Task: estimate the LAK on r²SCAN geometries result for an O atom (bonded to 3 In and 1 Ga; 3.04 Å from the defect) at interstitial H (charge +1; as a hydroxyl; nearest metals In at 2.4 Å, In at 2.6 Å, Ga at 2.9 Å, In at 3.0 Å and Ga at 3.1 Å) in InGaZnO4 in the amorphous state (remark: such values missed their lab check; a learned potential made the glass).
Answer: quadrupole coupling C_Q of ¹⁷O 1.82 MHz

Task: estimate the r²SCAN on r²SCAN+rVV10 geometries result for an N atom (in C12H34N4Zr; bonded to H, 2 C and Zr; donating an H bond to O) of reacted Zr(NEtMe)4 (turned into C12H34N4Zr (with H2 from the slab, on O)) on OH-terminated amorphous SiO2 (4.1 OH nm⁻²) (coverage 0.69 per nm²) (remark: one small patch, and a learned potential made the glass; the surface is metastable, as it has a lower form; other products may be lower).
Answer: Bader charge of N (ground state) -1.24 e, Bader charge of N (with the core hole, counting its charge) -1.21 e and adsorbate's gain of Bader electrons with the core hole (which overstates the charge transfer) 0.10

Q: What does RPBE give for hcp-Ru symmetric tilt GB, GB plane (20-27), tilt axis [1-210] (remark: not checked against measurements; a lower structure may exist; the work of separation may be too high; may not be converged; the cut leaves faces that lie above the crystal's plain ones)?
A: The work of separation is 4.41 J/m².

Task: estimate the r²SCAN+rVV10 result for a slab model of the monoclinic HfO2 (111) surface (P21/c, free-standing, 3 cation layers) (with 4 × (O replaced by 2 F) on each face per 49 Å² cell) (remark: not checked against measurements).
Answer: mean bond length of O bound to 3 cations (at the surface) 2.07 Å, mean Bader charge of O bound to 3 cations (at the surface) -1.29 e, mean bond length of O bound to 4 cations (at the surface) 2.21 Å and mean Bader charge of O bound to 4 cations (at the surface) -1.34 e